Hf3Ni [P4/mmm] by PBEsol -> density 13.49 g/cm³, mean distance to the nearest neighbour 2.816 Å, lattice constant a 3.142 Å, lattice constant c 7.410 Å, mean distance from the Hf site to its first shell of neighbours 3.026 Å
In2Ga3P3Te3 [Pmm2] by r2SCAN -> density 5.128 g/cm³, mean distance to the nearest neighbour 2.494 Å, lattice constant a 4.062 Å, lattice constant b 12.75 Å, lattice constant c 5.719 Å, mean distance from the Te site to its first shell of neighbours 2.745 Å
RhAl3 [Pm-3n] by r2SCAN -> density 5.281 g/cm³, mean distance to the nearest neighbour 2.508 Å, lattice constant a 4.872 Å, shortest distance from Rh to another atom 2.723 Å
BaAu2Zn2 [I4/mmm] by r2SCAN -> density 9.610 g/cm³, mean distance to the nearest neighbour 2.808 Å, lattice constant a 4.527 Å, lattice constant c 11.16 Å, mean distance from the Zn site to its 4 nearest neighbours 2.632 Å
Ge3S4Te2 [P3m1] by r2SCAN+rVV10 -> density 4.986 g/cm³, mean distance to the nearest neighbour 2.541 Å, lattice constant a 3.454 Å, lattice constant c 19.38 Å, mean distance from the Ge site to its 6 nearest neighbours 2.609 Å
Fe2RuCo3Ga6 [C2/m] by r2SCAN (remark: doubtful) -> density 9.034 g/cm³, mean distance to the nearest neighbour 2.490 Å, lattice constant a 8.117 Å, lattice constant b 6.000 Å, lattice constant c 6.473 Å, β of the conventional cell 109.6 °
La4CS2 [Cmmm] by r2SCAN -> density 5.352 g/cm³, mean distance to the nearest neighbour 2.754 Å, lattice constant a 8.491 Å, lattice constant b 11.59 Å, lattice constant c 3.985 Å, mean distance from the La site to its first shell of neighbours 2.840 Å
Al2Ga4PAs5 [Pmm2] by HSE06 -> density 4.540 g/cm³, mean distance to the nearest neighbour 2.431 Å, lattice constant a 3.996 Å, lattice constant b 11.99 Å, lattice constant c 5.637 Å, mean distance from Al to its 4 nearest neighbours 2.441 Å
CAsO3 [R-3m] by HSE06+D3 -> density 3.894 g/cm³, mean distance to the nearest neighbour 1.491 Å, lattice constant a 4.740 Å, lattice constant c 17.74 Å, mean distance from the As site to its 6 nearest neighbours 2.373 Å
MoS3 [P63] by r2SCAN -> density 3.754 g/cm³, mean distance to the nearest neighbour 2.195 Å, lattice constant a 6.025 Å, lattice constant c 5.407 Å, mean distance from the S site to its first shell of neighbours 2.195 Å
LuSc3N4 [P-43m] by r2SCAN -> density 5.028 g/cm³, mean distance to the nearest neighbour 2.132 Å, lattice constant a 4.944 Å, mean distance from the Lu site to its 4 nearest neighbours 2.196 Å
LiAgHgSiSe3Te [P1] by r2SCAN -> density 5.584 g/cm³, mean distance to the nearest neighbour 2.442 Å, lattice constant a 5.925 Å, lattice constant b 5.928 Å, lattice constant c 7.265 Å, mean distance from Ag to its 4 nearest neighbours 2.679 Å
HfW2C2 [R-3m] by r2SCAN -> density 15.36 g/cm³, mean distance to the nearest neighbour 2.161 Å, lattice constant a 3.094 Å, lattice constant c 22.31 Å, mean distance from the W site to its 3 nearest neighbours 2.130 Å
YScO3 [R3c] by r2SCAN -> density 4.706 g/cm³, mean distance to the nearest neighbour 2.099 Å, lattice constant a 5.563 Å, lattice constant c 14.37 Å, mean distance from the Sc site to its 6 nearest neighbours 2.126 Å [measured: YScO3 (perovskite, Pnma): density = 4.931 g/cm³ (from unit-cell volume)]
Si2TiS3Se3 [P3m1] by r2SCAN+D3(BJ) -> density 4.046 g/cm³, mean distance to the nearest neighbour 2.398 Å, lattice constant a 3.402 Å, lattice constant c 17.90 Å, mean distance from the Si site to its 6 nearest neighbours 2.390 Å
WRuIr2 [P4/mmm] by r2SCAN -> density 19.40 g/cm³, mean distance to the nearest neighbour 2.715 Å, lattice constant a 3.840 Å, lattice constant c 3.886 Å, mean distance from the Ir site to its 12 nearest neighbours 2.726 Å